{"compound": "vitreous GeSe2", "system": "one H2 molecule, min.-energy site, 1 cell, d(center–nearest atom) = 3.15 Å in pristine glass, min. contact d(H···Se) = 3.05 Å", "method": "PBE0-D3(BJ) on r2SCAN+rVV10 geometries", "remark": "not checked against measurements; a learned potential made the glass", "binding energy of the dissolved species in the host (free gas as zero, negative if bound) [eV]": -0.14}
{"compound": "Si-site Ti at the commensurate WSi2(110)/TaN(0001) heterointerface, with tetragonal WSi2 and Ta-terminated TaN of WC type", "system": "solute occupying the most compressed Si site, one per 0.71 nm², surface cells matched 4:9, rotated by 0.2°, TaN strained 3.1% and 2.3%", "method": "r²SCAN", "remark": "not checked against measurements; an idealized interface, with no sites tried inside the TaN", "energy change on moving the solute from a substitutional site in bulk WSi2 to the segregation site [eV]": 0.03}
{"compound": "the aqueous oxidation of the Si-Si bond of Si(SiH3)(OH)2-SiH3 (a cluster model of silicon) by ClO⁻", "system": "3 further explicit waters, etchant at 1 mol/L, an alternative to the lowest path found, multistep oxidation", "method": "ωB97M-V/SMD//B3LYP-D4", "remark": "this method missed its lab check; only the oxidant's O transfer was searched, and its Cl transfer may be much faster", "Gibbs free energy of activation ΔG‡ at 25 °C for the greatest climb from the reactants or any previously reached minimum [kJ/mol]": 41.6}
{"compound": "hydroxylated monoclinic HfO2(001), with 7.6 bridging OH per nm², then modified (OH replaced by Br: 3.8 per nm²)", "system": "recoil ejection of Br from the surface, PKA: Br with 2 Br–Hf bonds to the surface, depth from topmost atom: 0.87 Å, E_PKA = 6.37 eV, direction: outward normal, cell: 1.06 nm², temperature: 0 K, one trajectory", "method": "r2SCAN molecular dynamics", "remark": "the fragment may still share charge with the slab where its flight was stopped", "height gained by the bromine atom after 13.3 fs [Å]": 0.51, "height gained by the bromine atom after 28.3 fs [Å]": 1.04, "height gained by the bromine atom after 43.3 fs [Å]": 1.51, "height gained by the bromine atom after 61.3 fs [Å]": 2.00, "height gained by the bromine atom after 82.3 fs [Å]": 2.50, "height gained by the bromine atom after 106.3 fs [Å]": 3.00}
{"compound": "MoBr adsorbed on Si-terminated Mo3Si(110) precovered with 14.8 Si per nm²", "system": "1.35 nm² cell", "method": "rev-vdW-DF2", "remark": "this method missed its lab check on clean surfaces; the surface itself rearranges; the layer has a lower arrangement that the search missed", "E_form (ref. Mo(s), HBr(g), H2(g)) [eV]": -1.36, "adsorption energy penalty vs. the clean surface (positive = weaker binding) [eV]": -0.44}
{"compound": "adsorbate-free monoclinic WO3(001)", "system": "reaction NH3 → NH2* + H* (dissociative adsorption), 1.08 nm² surface cell", "method": "RPBE//r2SCAN+rVV10", "remark": "r2SCAN+rVV10 missed its lab check on barriers; the saddle may be that of another motion", "activation energy with respect to the adsorbed reactant [eV]": 2.23, "transition-state energy relative to the separated reactants [eV]": 1.53, "barrier for the reverse reaction [eV]": 0.05}
{"compound": "oxygen transfer to the surface (WO2Cl2* → WOCl2* + O*) on tetragonal WSi2(112) with Si termination and an initial Si adatom density of 14.5 nm⁻²", "system": "surface cell area 1.24 nm²", "method": "optB88-vdW//rev-vdW-DF2", "remark": "the same calculation in rev-vdW-DF2 missed its lab check on clean surfaces' barriers; the saddle has no imaginary mode on a rigid slab; the search may have missed a lower arrangement of the layer; the saddle is mainly another motion than the bond's breaking", "transition-state energy relative to the gas-phase reactant [eV]": -1.58, "change in transition-state energy from the clean surface, with both energies relative to the gas [eV]": 0.37}
{"compound": "gaseous As(NH2)3", "system": "name: triaminoarsine", "method": "G0W0@ωB97X-D3(BJ)//ωB97X-D3(BJ)", "remark": "not checked against measurements", "negative of the energy of occupied level 10 relative to vacuum, counted from the highest, degenerate levels grouped [eV]": 26.2, "negative of the energy of occupied level 11 relative to vacuum, counted from the highest, degenerate levels grouped [eV]": 27.5}
{"compound": "SiO2 (amorphous, surface OH: 4.1 nm⁻²)", "system": "band of the Si-O stretch of O bonded to Hf and Si (mixed with the Hf-O stretch of O bonded to Hf and Si; motion of the slab's own bonds; one mode per cell) at the reacting site before the step O-H* + O-HfBr3* → (O)2HfBr2* + HBr (earlier: HfBr4 binds at O-H and loses Br as HBr), cell area 1.5 nm²", "method": "r2SCAN+rVV10", "remark": "one small patch, and a learned potential made the glass", "average length of the stretching bonds [Å]": 1.590, "interatomic force constant along the bond axis, from the Cartesian Hessian [eV/Å²]": 28.8, "fraction of the band's vibrational character from the assigned motion [%]": 60}
{"compound": "polar o-Hf0.5Zr0.5O2 with 12.5% of the cations replaced by Ti", "system": "(001) layer under equibiaxial strain of 0%, one Hf14Zr14Ti4O64 special quasi-random cell, domain-wall-free switching through Pbcm with oxygen displaced across the cation layers", "method": "r2SCAN+rVV10", "remark": "this method missed its lab check; real films switch at far lower fields", "homogeneous-switching coercive field from the path's steepest slope, forward [MV/cm]": 13.6, "intrinsic switching field from the maximum slope of the energy path, backward [MV/cm]": 13.7}
{"compound": "Hf(NMe2)4 adsorbed on AlN(0001), with three F for every four top Al atoms", "system": "not dissociated, surface concentration 1.00E14 cm-2", "method": "r2SCAN+rVV10", "remark": "partly dissociated, with a bond stretched by over 18%; the slab has an unscreened polarization field; a bond of the surface opens", "net Bader charge of the adsorbate [e]": 0.09, "adsorption-induced change in vacuum level, ΔE_vac [eV]": -1.09}
{"compound": "BOC(CF3)(CHC(CF3)(O))* → hfac* + B* on the Ir(100) surface", "system": "hfac: hexafluoroacetylacetonate", "method": "harmonic transition-state theory on r2SCAN+rVV10//rev-vdW-DF2", "remark": "the same calculation in rev-vdW-DF2 missed its lab check on barriers", "log10 of the forward rate constant in s⁻¹ at 200 °C": 1.3, "log10 of the forward rate constant in s⁻¹ at 300 °C": 3.3, "log10 of the forward rate constant in s⁻¹ at 400 °C": 4.7, "log10 of the reverse rate constant in s⁻¹ at 300 °C, per site at unit coverages": 2.2}
{"compound": "bare MgO(100)", "system": "N atom (bonded to 2 C and Zr, and to Mg of the surface; N-C 1.46 Å, N-Zr 2.09 Å, N-surface Mg 2.45 Å) of intact adsorbed Zr(NMe2)4, coverage 0.71 per nm²", "method": "r2SCAN ΔSCF on r2SCAN+rVV10 geometries", "remark": "not checked against measurements", "N 1s BE shift vs. N bonded to 2 C and Zr in TDMAZ vapor [eV]": -0.14, "N 1s core-level shift excluding final-state screening (vs. N coordinated to 2 C and one Zr in Zr(NMe2)4 gas) [eV]": 0.71, "final-state component of the N 1s XPS shift relative to N with 2 C and Zr neighbors in gaseous tetrakis(dimethylamido)zirconium [eV]": -0.85}
{"compound": "4H-SiC", "system": "germanium–phosphorus defect pair (GeSi–PSi), 4H polytype, charge +1, on the Si site with 4 C at 1.89 to 1.90 Å and the Si site with 4 C at 1.88 to 1.89 Å, atom: Ge with 4 C at 1.95 to 1.99 Å, part of the defect", "method": "r2SCAN ΔSCF", "remark": "such values missed their lab check", "Ge 2p core-level shift with respect to Ge_Si in the 0 charge state [eV]": 0.46, "initial-state Ge 2p binding-energy shift with respect to the Ge_Si defect with charge 0 [eV]": 0.46, "final-state contribution to the Ge 2p core-level shift relative to Ge on the Si site in charge state 0 [eV]": 0.00}
{"compound": "[Zr(C3H4O3)(H2O)6]2+ (solvent: water)", "system": "square antiprismatic, singlet, ligand bound by 1 alcohol O and 1 carboxyl O; ligand, in any protonation state: L-lactate", "method": "ωB97M-V/SMD//B3LYP-D4 with no outer waters", "intrinsic atomic orbital (IAO) charge of the Zr atom [e]": 1.79, "intrinsic atomic orbital charge on the L-lactate ligand [e]": -1.02, "average intrinsic atomic orbital (IAO) charge per coordinated water molecule [e]": 0.21, "highest IAO charge on any H atom [e]": 0.448}
{"compound": "ligand-exchange pathway from ZrHF3 + AlH3 to ZrH2F2 + AlH2F in the gas phase", "method": "ωB97X-D3(BJ)", "Zr–F bond distance (reacting bond, first reactant) [Å]": 1.90, "BO_Mayer(Zr–F) of the reacting bond in reactant 1": 0.94, "net charge on the Zr atom in reactant 1 by Hirshfeld partitioning [e]": 0.95, "r(Al-H) for the reacting bond of reactant 2 [Å]": 1.59, "Al-H Mayer BO (reacting bond, reactant 2)": 0.95, "net atomic charge of Al in the second reactant from Hirshfeld analysis [e]": 0.49}
{"compound": "ZrB2", "space_group": "P6/mmm", "system": "dissolved Bi, rich limits set by the pure elements or spontaneous vacancies, ignoring other compounds", "method": "PBEsol on r2SCAN geometries", "remark": "the same calculation in r2SCAN missed its lab check; may not be converged with the cell's size; this route is in doubt", "Q (V_Zr mechanism, equilibrium, Zr-rich, from the most stable site) [eV]": 10.69, "activation energy for Zr-vacancy-mediated diffusion at equilibrium under B-rich conditions, referenced to the most stable site [eV]": 7.45}
{"compound": "isolated Ag atom dissolved in bond-switching-generated amorphous SiO2 of standard density", "system": "for q = 0, averaged over cells with only the lowest-energy site of each counted", "method": "HSE06 on r2SCAN geometries", "remark": "not checked against measurements; the glass is a bond-switching model", "E_sol (ref. free Ag atom) [eV]": 0.06}
{"compound": "TaN", "space_group": "P-62m", "system": "Zn migration by the vacancy mechanism, on Ta's site, paired with a vacancy of Ta", "method": "r²SCAN", "QTAIM charge of Zn in the ground-state configuration [e]": 0.88, "Zn magnetic moment in the lowest-energy configuration [μB]": 0, "relaxation volume in the lowest-energy state [Å^3]": -4.1, "d_min(Zn-N) in the lowest-energy configuration [Å]": 2.03}
{"compound": "amorphous In-Ga-O with In:Ga = 1:5", "system": "Ga atom (bonded to 5 O; 3.53 Å from the defect) at interstitial H (charge -1; as H on metal; nearest metals Ga at 1.5 Å, Ga at 2.2 Å, Ga at 2.6 Å, Ga at 3.2 Å and Ga at 3.3 Å)", "method": "LAK on r2SCAN geometries", "remark": "such values missed their lab check; a learned potential made the glass; usually not the lowest form at this charge", "⁷¹Ga quadrupole coupling constant (C_Q) [MHz]": -11.8}
{"compound": "gaseous Ta(N(CH3)2)4I", "method": "ωB97X-D3(BJ)", "net dipole moment [D]": 4.95}
{"compound": "an extra Sb atom in amorphous sp²-bonded BN", "system": "mean over cells' lowest sites", "method": "r²SCAN", "remark": "not checked against measurements; the glass is a bond-switching model; the guest binds to a flaw of the glass in some cells; an electronic state is unsure", "(-1/0) level relative to the valence band maximum [eV]": 1.57}
{"compound": "theta-Al2O3", "system": "aluminum monovacancy (VAl), 4-fold O-coordinated Al site, mean distance 1.77 Å, total magnetic moment 2 μB for q = -1 and 1 μB for q = -2, metastable configuration for q = -2", "method": "HSE", "mass-weighted structural difference ΔQ = (Σ mi ΔR_i²)^½ between charge states -1 and -2 [amu^½ Å]": 1.57, "ΔR_max between charge states -1 and -2 [Å]": 0.16}
{"compound": "a-InGaZnO (In:Ga:Zn = 1:4:1)", "system": "Ga atom (bonded to 4 O; 2.98 Å from the defect) at an O vacancy (charge +2; the missing O was bonded to 3 Ga; nearest metals Ga at 1.6 Å, Ga at 2.3 Å, Ga at 3.0 Å, Ga at 3.2 Å and Ga at 3.3 Å)", "method": "r²SCAN", "remark": "not checked against measurements; a learned potential made the glass; includes a lasting rearrangement of the glass; without the cell's charged background, about 0.2 eV higher per unit of positive charge; with the core hole its sign may differ", "Ga 1s BE shift (initial state only) vs. mean Ga BE of the defect-free film [eV]": -0.03, "initial-state chemical shift of the Ga 1s XPS binding energy from the same atom's defect-free value [eV]": -0.02}
{"compound": "H interstitial near the Si(001) interface with Al2O3", "system": "3.7 Å on the Si side of interface 1, the top Si(001) face under Al2O3, coordinated by 2 Si at charge +1 and by 1 Si at charge -1", "method": "HSE", "remark": "one site in one model; its depth differs with its charge; this method missed its lab check", "U_eff (q = 0) [eV]": 0.06}
{"compound": "Ni", "space_group": "Fm-3m", "system": "free-standing wire, 0.99 nm across and running along [110],, temperature 300 K, axial current flow, 18 atoms in the 1D unit cell", "method": "r2SCAN on rescaled PBEsol geometries", "remark": "not checked against measurements", "ballistic Landauer conductance [G₀]": 14.5, "ballistic conductance per unit cross-sectional area [×10¹⁵ S/m²]": 1.46, "ballistic conductance per unit area relative to bulk": 0.862, "ratio of electrical conductivity to that of the bulk for a common constant relaxation time": 0.937, "relative contribution of the majority spin channel to the total ballistic conductance [%]": 41}
{"compound": "V_O–2H complex near the interface of a-Hf0.5Zr0.5O2 on a-SiO2", "system": "1.2 Å from interface 1 on the amorphous Hf0.5Zr0.5O2 side", "method": "HSE", "remark": "one site in one model; a metastable level; the passivant doesn't stay bonded at the defect; its depth differs with its charge; this method missed its lab check", "(+3/+2) charge transition level above the VBM of amorphous Hf0.5Zr0.5O2 [eV]": 0.95}
{"compound": "surface decomposition of CH3CH* to CH3C* + H* on the Al termination of Ni2Al3(10-11)", "method": "harmonic transition-state theory on r2SCAN+rVV10//rev-vdW-DF2", "remark": "the same calculation in rev-vdW-DF2 missed its lab check on barriers", "log10 of the forward rate constant in s⁻¹ at 200 °C": 0.6, "log10 of the forward rate constant in s⁻¹ at 300 °C": 2.9, "log10 of the forward rate constant in s⁻¹ at 400 °C": 4.5, "log10 of the reverse rate constant in s⁻¹ at 300 °C, per site at unit coverages": -3.8}
{"compound": "Zr", "space_group": "P63/mmc", "system": "substitutional Au on the Zr site at a prismatic ⟨a⟩ edge dislocation, b = 1/3⟨11-20⟩, ξ ∥ [0001], gliding on (1-100), periodic images of the defect 10.2 Å apart along the line", "method": "GGA-PBEsol", "nearest-neighbor distance of Au at the dislocation core [Å]": 2.79, "Loewdin partial charge of the gold atom at the dislocation core [e]": 0.57, "lowest-energy site to core center distance [Å]": 1.6, "excess Voronoi cell volume at its preferred segregation site in the solute-free core [%]": -4.2}
{"compound": "diamond-cubic Ge", "system": "antimony–oxygen defect pair (Sb_Ge–O_i), at the measured lattice, charge +1, C1 symmetry, local vibrational mode: the 2nd highest of 2", "method": "r²SCAN", "harmonic wavenumber shift Δν on substituting ¹⁸O for ¹⁶O at the defect's oxygen site [1/cm]": -14.0}
{"compound": "the reaction Al(CH3)F2* → Al(CH3)F* + F* on Pt(111)", "method": "optB88-vdW//rev-vdW-DF2", "remark": "this method puts whole depositions too far uphill; a bond is so stretched that an adsorbate may be little more than its pieces", "reaction energy at infinite separation of the adsorbed species [eV]": 1.54}
{"compound": "clean Cu(100)", "system": "reaction H2 → H* + H* (dissociative adsorption), 1.01 nm² surface cell", "method": "transition-state theory on r2SCAN+rVV10", "remark": "this method missed its lab check on barriers", "log10 of the reaction rate per free site in s⁻¹ from the gas at 1 Torr and 100 °C": 1.7, "log10 of the reaction rate per free site in s⁻¹ from the gas at 1 Torr and 200 °C": 2.2, "log10 of the reaction rate per free site in s⁻¹ from the gas at 1 Torr and 300 °C": 2.5, "log10 of the reaction rate per free site in s⁻¹ from the gas at 1 Torr and 400 °C": 2.8}